Formula	Space group	Case	Method	Result
MgCuP	P63/mmc	Au substituting for Mg, 1 in 24	r²SCAN	a-axis lattice constant 3.896 Å; lattice parameter c 7.076 Å; mean dopant-site bond length (CN = 12) 2.854 Å; relative change in volume per atom 0.155 %
Sc5TiRu6	Cmmm	-	r²SCAN	a-axis lattice constant 4.481 Å; cell length b 13.42 Å; lattice parameter c 6.356 Å
CuRu₁₁Ir₁₅Co₉	P31m	-	r²SCAN	a-axis lattice constant 4.654 Å; lattice parameter c 25.41 Å
TlSbF₆	C2/m	-	GGA-PBEsol	a-axis lattice constant 8.302 Å; cell length b 7.024 Å; lattice parameter c 5.821 Å; density ρ 4.699 g/cm^3; mean distance to the closest neighbouring atom 2.020 Å; conventional unit cell angle β 113.6 deg